Compound & Case & Theory & Remark & Oxygen-17 quadrupolar coupling C_Q [MHz] \\
\hline
amorphous InGaZnO$_4$ & O atom (bonded to 2 Ga and 1 Zn; 3.56 Å from the defect) at an O vacancy holding one H (charge +1; as H on metal; the missing O was bonded to 2 Ga and 1 Zn; nearest metals Zn at 2.2 Å, Ga at 2.2 Å, Ga at 2.4 Å, Zn at 2.8 Å and Ga at 3.2 Å) & HSE06 on r2SCAN geometries & such values missed their lab check; a learned potential made the glass & 5.02 \\